First-principles data

amorphous Si0.6Mg0.4O0.97N0.42 on a GaN substrate was studied in r2SCAN with hybrid band edges (remark: a learned potential made the glass; this method failed a lab check: barrier for electrons), where its electron barrier height equals 2.735 eV.

Nb3Pt(110) on cubic ZnS(110) was studied in r2SCAN+rVV10 with HSE06 band edges (remark: this method failed a lab check: a barrier's change between two metals on one substrate), where its Schottky barrier height for electrons equals 1.39 eV and its Schottky barrier height for holes equals 2.01 eV.

ML SnS2/1T-TaSe2 was studied in r2SCAN+rVV10 with HSE06 band edges (remark: this method failed a lab check: a barrier's change between two contacts, against spectra), where its Schottky barrier height for electrons equals 0.297 eV and its Schottky barrier height for holes equals 2.167 eV.

Within r2SCAN with HSE06 band edges, ZrCo2 on top of 4H-SiC(0001) (remark: this method failed its lab check) is found to have a Schottky barrier height for electrons of 1.21 eV and a Schottky barrier height for holes of 1.92 eV.

FeCo2Ga on top of diamond(110) was studied in r2SCAN with HSE06 band edges (remark: this method failed its lab check), where its Schottky barrier height for electrons equals 4.17 eV and its Schottky barrier height for holes equals 1.12 eV.

amorphous B0.7Nb0.3O1.8 on a 4H-SiC substrate was studied in r2SCAN with hybrid band edges (remark: a learned potential made the glass; this method failed a lab check: barrier for electrons), where its electron barrier height equals 0.857 eV.

Within r2SCAN+rVV10 with HSE06 band edges, SrSn(001) on Na2Se(110) (remark: this method failed a lab check: a barrier's change between two metals on one substrate) is found to have a Schottky barrier height for electrons of 0.41 eV and a Schottky barrier height for holes of 2.54 eV.

Within r2SCAN with HSE06 band edges, AuSn on top of 4H-SiC(000-1) (remark: this method failed its lab check) is found to have a Schottky barrier height for electrons of 2.05 eV and a Schottky barrier height for holes of 1.09 eV.

Nb3B4(011) on MgSe(100) was studied in r2SCAN+rVV10 with HSE06 band edges (remark: this method failed a lab check: a barrier's change between two metals on one substrate), where its Schottky barrier height for electrons equals -0.16 eV and its Schottky barrier height for holes equals 2.70 eV.

YS on top of 6H-SiC(0001) was studied in r2SCAN with HSE06 band edges (remark: this method failed its lab check), where its Schottky barrier height for electrons equals 0.95 eV and its Schottky barrier height for holes equals 1.96 eV.

Bi4Se3(0001) on SmSF(001) was studied in r2SCAN+rVV10 with HSE06 band edges (remark: this method failed a lab check: a barrier's change between two metals on one substrate; 4f levels left out), where its Schottky barrier height for electrons equals 0.08 eV and its Schottky barrier height for holes equals 1.96 eV.

Within r2SCAN with hybrid band edges, amorphous Hf0.9Ti0.1O2 on monolayer WSe2 (remark: a learned potential made the glass; this method failed its lab check) is found to have an electron barrier height of 1.17 eV and a hole barrier height of 2.893 eV.

amorphous Al0.9P0.1O1.6 on a Ge substrate was studied in r2SCAN with hybrid band edges (remark: a learned potential made the glass; this method failed its lab check), where its electron barrier height equals 2.834 eV and its hole barrier height equals 4.129 eV.

LaSi on top of BP(001) was studied in r2SCAN with HSE06 band edges (remark: this method failed a lab check: a barrier's change between two contacts on one III–V crystal; this method failed a lab check: a barrier's change between two nitrides or other such compounds on Si or Ge), where its Schottky barrier height for electrons equals 0.93 eV and its Schottky barrier height for holes equals 1.01 eV.

Within r2SCAN+rVV10 with HSE06 band edges, W2C(010) on InGaZnO4(11-20) (remark: this method failed a lab check: a barrier's change between two metals on one substrate) is found to have a Schottky barrier height for electrons of -0.11 eV and a Schottky barrier height for holes of 3.09 eV.

TiN(001) deposited on TeO2(101) (paratellurite type) was studied in r2SCAN+rVV10 with HSE06 band edges, where its Schottky barrier height for electrons equals 1.37 eV.

tetragonal YSi2(001) on CaHI(001) was studied in r2SCAN+rVV10 with HSE06 band edges (remark: this method failed a lab check: a barrier's change between two metals on one substrate), where its Schottky barrier height for electrons equals 1.37 eV and its Schottky barrier height for holes equals 2.54 eV.

ML α-In2Se3 (octahedral In down)/Pt3Sn(111) was studied in r2SCAN+rVV10 with HSE06 band edges (remark: this method failed a lab check: a barrier's change between two contacts, against spectra), where its Schottky barrier height for electrons equals -0.328 eV and its Schottky barrier height for holes equals 1.865 eV.

O in an interstitial site at the interface between ScSi(010) and the Si(001) substrate (1.69·10¹⁴ at./cm²) was studied in r²SCAN (remark: the Fermi level reaches a band edge; an idealized interface; this method failed its lab check), where its barrier height for electrons (ΦB,n) equals -0.02 eV and its Schottky barrier height to p-type material, φBp equals 0.80 eV.

Within HSE, substitutional Pt on the Er site at the Er3Si5(0001)/Si(111) interface (1.3·10¹⁴ at./cm²) (remark: another sort of site lies lower; an idealized interface; the same calculation in r2SCAN failed its lab check) is found to have a barrier height for electrons (ΦB,n) of 0.36 eV and a Schottky barrier height to p-type material, φBp of 0.79 eV.

Within r2SCAN+rVV10 with HSE06 band edges, Lu(0001) on 6H SiC(0001)B (remark: this method failed a lab check: a barrier's change between two metals on one substrate) is found to have a Schottky barrier height for electrons of 1.23 eV and a Schottky barrier height for holes of 1.69 eV.

Ti2Ga on top of Si(110) was studied in r2SCAN with HSE06 band edges (remark: this method failed its lab check), where its Schottky barrier height for electrons equals 0.37 eV and its Schottky barrier height for holes equals 0.75 eV.

Within r2SCAN with HSE06 band edges, CoAl on β-Ga2O3(100) (remark: this method failed its lab check) is found to have a Schottky barrier height for electrons of -0.04 eV and a Schottky barrier height for holes of 4.22 eV.

Within r2SCAN with hybrid band edges, amorphous Al0.5Ta0.5O1.71N0.19 on a ML MoSe2 substrate (remark: a learned potential made the glass; this method failed its lab check) is found to have an electron barrier height of 0.963 eV and a hole barrier height of 2.58 eV.